{"formula": "Mg5ZnO6", "sg": "C2/m", "case": "sheared by +4.5% between the [001] and [010] axes", "xc": "PBE", "me* [mₑ]": 0.33}
{"formula": "MgCdZn2O4", "sg": "P3m1", "case": "(0001) plane strained biaxially by +0.75%", "xc": "PBE+D3(BJ)", "me* [mₑ]": 0.17}
{"formula": "ZrSi4C5", "sg": "R3m", "xc": "PBE", "me* [mₑ]": 0.33}
{"formula": "KCuTiN2", "sg": "P-4m2", "xc": "LDA", "remark": "doubtful", "me* [mₑ]": 0.85}
{"formula": "In3AlO6", "sg": "R3", "case": "+2.4% biaxial strain in the (10-10) plane, other dimensions held", "xc": "PBE", "me* [mₑ]": 0.17}
{"formula": "La2AuCuSe4", "sg": "Pma2", "case": "(001) plane strained biaxially by -3.6%", "xc": "PBEsol", "remark": "doubtful: the differences between the cells may be largely numerical noise or rounding", "me* [mₑ]": 0.41}
{"formula": "β-zinc pyrovanadate", "sg": "C2/m", "case": "+3% (010) biaxial strain, out-of-plane dimension fixed", "xc": "PBEsol", "me* [mₑ]": 1.29}
{"formula": "spinel CdAl2O4", "sg": "Fd-3m", "case": "+0.8% uniaxial strain along [001]", "xc": "PBEsol", "me* [mₑ]": 0.30}
{"formula": "K2SnGeCl6", "sg": "Pm", "case": "(100) plane strained biaxially by -0.75%", "xc": "LAK", "me* [mₑ]": 1.96}
{"formula": "cadmium metastannate (CdSnO3)", "sg": "R32", "case": "(0001) plane strained biaxially by +3%", "xc": "PBEsol", "me* [mₑ]": 0.13}
{"formula": "Al2CS", "sg": "R3m", "case": "-3.6% (0001) biaxial strain, out-of-plane dimension fixed", "xc": "PBE+D3", "me* [mₑ]": 0.32}
{"formula": "Ga2Si2O7", "sg": "Fd-3m", "case": "6 GPa", "xc": "PBE", "me* [mₑ]": 0.29}
{"formula": "3C-SiC", "sg": "F-43m", "case": "+1.2% shear strain between [001] and [110]", "xc": "GFN1-xTB (tight binding)", "remark": "doubtful", "me* [mₑ]": 0.43, "experiment": "unstrained SiC (zincblende, F-43m): electron mass 0.31 m_e"}
{"formula": "La2ScAlO6", "sg": "I4/m", "case": "+1.5% (100) biaxial strain, out-of-plane dimension fixed", "xc": "PBEsol", "me* [mₑ]": 0.69}
{"formula": "Pb3Ti2SnO9", "sg": "P4/mmm", "case": "12 GPa", "xc": "r²SCAN", "me* [mₑ]": 0.71}
{"formula": "Ga2AlAs2Sb", "sg": "P3m1", "xc": "r²SCAN", "remark": "doubtful: the gap is so narrow that the bands may be inverted", "me* [mₑ]": 0.06}
{"formula": "LaYAl2O6", "sg": "R32", "case": "+2.4% strain applied along the [0001] axis", "xc": "revPBE", "me* [mₑ]": 1.27}
{"formula": "Sn2GeSi3N8", "sg": "Pm", "xc": "PBE+D3", "me* [mₑ]": 0.32}
{"formula": "yttrium disilicate (Y2Si2O7)", "sg": "P21/m", "case": "ε = +2% along [100], all other strain components zero", "xc": "PBEsol", "me* [mₑ]": 0.47}
{"formula": "Na4AgCl5", "sg": "Immm", "case": "-1% strain applied along the [010] axis", "xc": "PBE", "me* [mₑ]": 0.45}
{"formula": "Y2ScInN4", "sg": "R3m", "case": "-3.6% biaxial strain in the (0001) plane, other dimensions held", "xc": "PBE", "me* [mₑ]": 0.35}
{"formula": "AlTaO4", "sg": "C2/m", "case": "-2% biaxial strain in the (001) plane", "xc": "PBEsol", "me* [mₑ]": 1.12}
{"formula": "NaLiTa2O6", "sg": "R3", "xc": "PBE", "me* [mₑ]": 0.91}
{"formula": "CuSbBr4", "sg": "P2/m", "xc": "PBEsol+D3", "me* [mₑ]": 0.34}